Simulation summary

Q: What does DFT (LDA) give for a sheet of Fe2SSe (P4mm) (1 layer)?
A: The density of states within about 0.2 eV of the Fermi level is 0.620 states/eV per atom.

Q: What does vdW-DF-C09 give for a (111) film of LiAu3 (about 9 Å thick, with Al for the outermost Au)?
A: The density of states within about 0.2 eV of the Fermi level is 0.366 states/eV per atom.

Task: estimate the DFT (PBE) result for the (0 1 0) facet of ZrW2TiC4 (C2/m) (7.8 Å film).
Answer: density of states within about 0.2 eV of the Fermi level 0.499 states/eV per atom

Task: estimate the PBE+D3(BJ) result for the (10-10) surface of CuBi (P63/mmc) (11.3 Å film).
Answer: density of states within about 0.2 eV of the Fermi level 0.305 states/eV per atom